Simulation summary

BaPdAlSi₂ (space group I4mm)
functional: r²SCAN
lowest zone-center optical phonon frequency (negative if imaginary): 85.32 1/cm